gas-phase dissociative electron attachment e⁻ + SbMe2(NCO) → SbMe(NCO)⁻ + CH3 / PBE0-D3(BJ)//ωB97X-D3(BJ) (remark: not checked against measurements) / thermodynamic threshold (T = 0 K) 1.04 eV